DFT results

Crystal	Symmetry	Functional	Result
K₄PtP₂S₈	P-1	r2SCAN+rVV10	effective electron mass at 16° to the a* axis 0.87 m₀; effective mass m_n* for electrons 20° away from the c axis 3.0 m₀; m_e* at 13° from the (010) plane normal 6.8 m₀
Ag₂TeSeS₂	Cc	r2SCAN+rVV10	m_e* at 10° from [10−1] 1.1 m₀; electron mass transverse to that direction 0.50 m₀
C₂₀H₂₆MnN₄O₁₂S₂	P-1	r2SCAN+rVV10	m_e* at 2° from a 16 m₀
Tl₂MnCl₂F₂	I4/mmm	r2SCAN+U+rVV10	in-plane electron effective mass m*_ab 0.48 m₀; electron effective mass along [001] 0.73 m₀
Sr3Ga3NbSi2O14	P321	DFT (r2SCAN)	in-plane electron effective mass m*_ab 8.0 m₀; electron effective mass along [001] 0.61 m₀
La₂AlN₃	C2/c	DFT (r2SCAN)	m_e* at 13° from a 0.91 m₀; effective electron mass in the b direction 1.1 m₀; electron mass 13° off the ab-plane normal 2.9 m₀
Cs₂RbTlO₃	C2/m	r2SCAN+rVV10	m_e* at 15° from [101] 0.43 m₀; effective electron mass in the b direction 0.48 m₀; m_e* at 8° from [10−1] 0.64 m₀
Sr₃MnSnO₇	I4mm	r2SCAN+U	in-plane electron effective mass m*_ab 0.28 m₀
MgTi₂O₄	I4₁/a	r2SCAN+U	in-plane electron effective mass m*_ab 1.1 m₀; electron effective mass along [001] 2.7 m₀
C₆H₆S₆	P2₁/c	r2SCAN+rVV10	effective electron mass in the b direction 0.82 m₀; effective mass m_n* for electrons 10° away from the c axis 3.3 m₀; effective electron mass at 10° to the a* axis 4.2 m₀
ordered Ge₀.₅Si₀.₅F₃	Fmmm	r2SCAN+rVV10	electron mass parallel to the a-axis 0.97 m₀; electron effective mass along [001] 2.5 m₀
BaMn₂O₃	Immm	r2SCAN+U	electron mass parallel to the a-axis 0.43 m₀; effective electron mass in the b direction 0.48 m₀; electron effective mass along [001] 0.49 m₀
Rb₃UI₂Cl₆	C2/m	r2SCAN+U	electron mass parallel to the a-axis 28 m₀
Mg2HgTe3	Cc	r2SCAN+rVV10	m_e* at 2° from [101] 0.17 m₀; effective electron mass in the b direction 0.19 m₀; m_e* at 2° from [10−1] 0.20 m₀
Pb₂MgPuO₈	Cmmm	DFT (r2SCAN)	electron effective mass along [001] 7.2 m₀; effective electron mass in the b direction 8.0 m₀
Ag₂BiGaS₄	Pmn2₁	DFT (r2SCAN)	electron effective mass along [001] 0.38 m₀; electron mass parallel to the a-axis 0.55 m₀; effective electron mass in the b direction 0.95 m₀
Fr₂Pu₂O₇	C2/m	DFT (r2SCAN)	effective electron mass in the b direction 3.4 m₀; electron mass parallel to the a-axis 37 m₀
Ra₃In₂O₅Br₂	I4/mmm	DFT (r2SCAN)	in-plane electron effective mass m*_ab 0.23 m₀; electron effective mass along [001] 0.44 m₀
Nb3TeI7	P3m1	r2SCAN+rVV10	in-plane electron effective mass m*_ab 2.1 m₀; electron effective mass along [001] 0.69 m₀
C₂₃H₂₈N₂O₅	C2	r2SCAN+rVV10	effective electron mass in the b direction 0.92 m₀; electron mass parallel to the a-axis 1.7 m₀; conduction-band effective mass normal to the (001) plane 47 m₀
TlCoZrS₃	P2₁/m	DFT (r2SCAN)	effective electron mass in the b direction 0.45 m₀; effective electron mass along a* 1.7 m₀; electron effective mass along [001] 2.6 m₀
ZnNiF4	C2/c	r2SCAN+U	effective electron mass at 14° to the a* axis 0.47 m₀; effective electron mass in the b direction 0.49 m₀; effective mass m_n* for electrons 14° away from the c axis 0.52 m₀
C₁₂H₂₁NO₃S	P2₁	r2SCAN+rVV10	m_e* at 11° from [101] 6.2 m₀; effective electron mass in the b direction 6.9 m₀; m_e* at 27° from [10−1] 19 m₀
calcite-type vanadium borate	-	r2SCAN+U	in-plane electron effective mass m*_ab 4.1 m₀; electron effective mass along [001] 2.0 m₀
C₃H₇CdNO₆	Pna2₁	r2SCAN+rVV10	effective electron mass in the b direction 14 m₀; electron effective mass along [001] 14 m₀; electron mass parallel to the a-axis 25 m₀
Sr₃Al₂ZrO₈	P-3m1	DFT (r2SCAN)	in-plane electron effective mass m*_ab 0.57 m₀; electron effective mass along [001] 0.71 m₀
C14H28CoNa2O20	P-1	r2SCAN+U+rVV10	electron effective mass at 14° from the b axis 20 m₀; m_e* at 26° from a 43 m₀
sodium tetraiodoaluminate	Pnma	r2SCAN+rVV10	effective electron mass in the b direction 0.42 m₀; electron effective mass along [001] 3.0 m₀; electron mass parallel to the a-axis 4.2 m₀
Rb2CuCl2F2	Immm	DFT (r2SCAN)	electron mass parallel to the a-axis 2.0 m₀; electron effective mass along [001] 11 m₀; effective electron mass in the b direction 38 m₀
magnesium phosphide	P-3m1	DFT (r2SCAN)	in-plane electron effective mass m*_ab 0.41 m₀; electron effective mass along [001] 0.26 m₀
rubidium metavanadate	Pbcm	DFT (r2SCAN)	electron effective mass along [001] 2.5 m₀; effective electron mass in the b direction 21 m₀; electron mass parallel to the a-axis 30 m₀
arsenic dioxide	P-1	r2SCAN+rVV10	electron mass 16° off the ab-plane normal 0.66 m₀; electron effective mass at 16° from the b axis 1.5 m₀; m_e* at 2° from a 2.3 m₀